When molysite (FeCl3) (R-3) is calculated with r2SCAN+U+rVV10 shifted to the HSE06 gap, the refractive index at 589 nm (across c) is 2.28 and the refractive index at 589 nm (along c) is 2.14.